BaCaBeN₂ (Cmcm) by MVS → directional harmonic mean hole mass ⟨1/mh*⟩⁻¹ 0.710 m0
BaSrPdAg (Amm2), +1% biaxial strain in the (001) plane by GGA-PBEsol → lowest optical-branch frequency at the BZ center (negative for an imaginary mode) 62.65 cm⁻¹
BaPb₂O₃ (Immm) by HSE06 hybrid DFT → theoretical lowest direct band-gap energy E_dir 1.726 eV
SrCu₂O₂ (I4₁/amd), uniaxially strained by +2% along [001] by r²SCAN+D4 (remark: without LO-TO splitting) → maximum zone-center phonon frequency (no LO-TO splitting) 598 cm⁻¹
MgBe₃Se₃Te (Pmm2) by TPSS → heat of formation -0.80 eV per atom
Ti₇Au (P4/mmm) by LAK (remark: doubtful: it includes the strain energy of another functional's geometry) → heat of formation -0.04 eV per atom
Ba2Ag2Se3 (C2/m) by GGA-PBEsol → mean atomic volume 27.2 Å³ per atom
Mo₃S₃Se₂Te (P3m1) by GFN1-xTB (tight binding) (remark: doubtful: it relaxed to a cell whose proportions differ from the given one's by over 8%; without LO-TO splitting) → maximum zone-center phonon frequency (no LO-TO splitting) 381 cm⁻¹
ZnAlAsSe (R3m) by GGA-PBEsol → conduction-band effective mass 0.11 m0
In₂Ga₄NP₄As (P1), +0.5% (100) biaxial strain by GGA-PBEsol → mean atomic volume 20.4 Å³ per atom
BaCd₂AuZn (I4mm), fixed BaMg₂AuZn cell by HSE06 hybrid DFT → DOS within ~0.2 eV of EF 0.518 states/eV per atom
WZrS₂Se₂ (P3m1), -0.8% (0001) biaxial strain by GFN1-xTB (tight binding) (remark: doubtful: it relaxed to a cell whose proportions differ from the given one's by over 8%) → strain energy 1.413 meV per atom, mean in-plane stress σ∥ (positive = tensile) -1.471 GPa